Simulation summary

PBEsol gives the Ba-La-Ag-Sn compound BaLaAg2Sn2 [P-3m1] a compression modulus of 50 GPa.

PBEsol predicts that TlAuI2 (thallium gold iodide) [C2/m] has a compression modulus of 10 GPa.

HSE12s gives the Mg-Sc-In compound MgSc2In [Pmmm] a compression modulus of 61 GPa.

PBEsol predicts that BeZn2CdTe4 (beryllium zinc cadmium telluride) [Pm] has a compression modulus of 50 GPa.